When Al2B2N3P (No. 25) is calculated with GGA-PBEsol, the effective mass of electrons is 0.43 m0. When S2SeSn4Te (No. 6) is calculated with rev-vdW-DF2, the effective mass of electrons is 0.23 m0. As measured, unstrained CSi (α, P63mc) has an electron mass of 0.6 m_e (averaged effective mass). When 27R-CSi (under uniaxial strain of +1.6% in the [11-20] direction) is calculated with GGA-PBEsol, the effective mass of electrons is 0.39 m0. When NbO10TaV2 (No. 6) ((100) biaxial strain, ε_∥ = +1%, ε_⊥ = 0) is calculated with WC, the effective mass of electrons is 1.19 m0. When BGaO3 (No. 167) (in the unit cell of AlBO3) is calculated with GGA-PBE, the effective mass of electrons is 0.61 m0. We ran LDA on AlCl3 (C2/m) (+2.4% biaxial strain in the (001) plane) and found that its effective mass of electrons is 0.48 m0. We ran GGA-PBE on As2CdGeRb (No. 2) (under uniaxial strain of -2.4% in the [100] direction) and found that its effective mass of electrons is 0.37 m0. When AlInSb2 (No. 115) (under uniaxial strain of +1.6% in the [001] direction) is calculated with r²SCAN, the effective mass of electrons is 0.06 m0.